{"formula": "monoclinic BaSrCaWO6", "sg": "No. 8", "xc": "DFT-HSE06", "calculated energy band gap [eV]": 4.56}
{"formula": "double perovskite Sr2NdTaO6", "xc": "DFT-HSE06", "remark": "4f levels left out", "calculated energy band gap [eV]": 5.29}
{"formula": "hexagonal Zr5Pb3Si", "sg": "No. 193", "xc": "DFT-r2SCAN", "calculated energy band gap [eV]": 0.00}
{"formula": "CaMnC", "sg": "P4/nmm", "xc": "DFT-r2SCAN", "calculated energy band gap [eV]": 0.00}